First-principles data

Within WC, hafnium monosilicide (HfSi) (P63/mmc, #194) (remark: doubtful: it includes the strain energy of another functional's geometry) is found to have an enthalpy of formation of -0.46 eV per atom. In the lab, HfSi (Pnma) shows a formation enthalpy of -142.26 kJ/mol.
Within rev-vdW-DF2, a sheet of alpha-GeSe (Pnma) (3 layers) (remark: doubtful) is found to have a cleavage energy of 0.46 J/m^2.
Within r²SCAN, Hf substituting for Nb in TiNbCuAl5 (P4/mmm) (1 in 4) is found to have a density of electronic states g(E) within roughly 0.4 eV on either side of the Fermi level of 0.641 states/eV per atom.
Pt2LaSi2 (P4/nmm, #129) was studied in r²SCAN, where its enthalpy of formation equals -1.19 eV per atom.
The (1 0 0) surface plane of BiLaOSe2 (P4/nmm, #129) (film thickness 6.2 Å) was studied in PBEsol, where its workfunction equals 3.57 eV.
Within PBEsol, Cd3ZnMgO5 (Cm, #8) is found to have an average distance from Zn to its 4 nearest neighbors of 1.982 Å and an average distance from Cd to its 4 nearest neighbors of 2.184 Å.
Within PBE, the (110) surface of β-LiPb (Pm-3m) (12.4 Å film) (remark: doubtful: the k-mesh, or the interpolation on it, may be too coarse) is found to have a density of electronic states g(E) within roughly 0.2 eV on either side of the Fermi level of 0.279 states/eV per atom.
Within PET-OMAD-S+D3(BJ) (machine-learned potential), a 2D sheet of MoSeTe (P63mc, #186) (1 ML) is found to have a cleavage energy of 1.01 J/m^2.
A neutral mercury-on-sulfur antisite defect in Hg2SSe (P-4m2, #115) (32-atom simulation cell) was studied in PBEsol, where its computed energy of the lowest unoccupied state relative to the highest occupied state equals 0.000 eV.
Within r2SCAN+rVV10, a sheet of InGaS2 (R3m) (1 layer) is found to have a hole effective mass mh* harmonically averaged over directions of 3.372 m0.
Al4ScYN6 (Cm, #8) was studied in r²SCAN, where its enthalpy of formation equals -1.47 eV per atom.
A neutral silicon self-interstitial in silicon (Si) (54-atom simulation cell) was studied in HSE03, where its maximum local spin moment equals 0.024 μB.
Within PBE, the (1 1 0) surface plane of FeVSb (F-43m, #216) (film thickness 6.1 Å) (remark: doubtful) is found to have a workfunction of 4.32 eV.
The (0 1 0) surface plane of In2ScYN4 (Cm, #8) (film thickness 6.6 Å) was studied in PBEsol, where its surface energy equals 1.97 J/m^2.
Within PET-OMAD-S (machine-learned potential), ZnCdSSe (P3m1, #156) is found to have an average volume per atom of 23.5 Å³ per atom.
Within PBE, the (1 1 0) surface plane of Si2CGe (Pmc21, #26) (film thickness 9.0 Å) is found to have a surface energy of 0.68 J/m^2.